At the transition-state theory on rev-vdW-DF2//r2SCAN+rVV10 (no better than guessing on published processes) level, the initial uptake of SiH2I2 after the inhibitor aniline (100 Pa; a layer with a one-molecule gap in each cell wherever it stays) on TiN(100) (bare) vs. a-Si3N4 (NH2: 4.3 nm⁻², NH: 4.3 nm⁻²) (P_prec = 10 Pa) (remark: this method missed its lab check on sticking probabilities; first steps on ideal surfaces, not a film's selectivity; one patch of a glass that a learned potential made; the limits are for a further step that takes 1 s or no time; the slab has a lower form; this approach missed its lab check on selectivity; uptake on TiN(100) may be too high) shows a lower bound on log₁₀(r_TiN(100)/r_Si3N4) at 250 °C of -9.3, a lower bound on log₁₀(r_TiN(100)/r_Si3N4) at 400 °C of -9.7, a lower bound on log₁₀(r_TiN(100)/r_Si3N4) at 550 °C of -9.9, an upper bound on log10(r_TiN(100)/r_Si3N4) at 250 °C of 0.5, an upper bound on log10(r_TiN(100)/r_Si3N4) at 400 °C of 0.9 and an upper bound on log10(r_TiN(100)/r_Si3N4) at 550 °C of 1.2.